Computed values

r2SCAN meta-GGA run on Sr-Pd-Au-Sn compound Sr2Pd4AuSn3 [P-4m2, tetragonal] finished: worst-axis ρ0λ = 27.7 ×10⁻¹⁶ Ω m²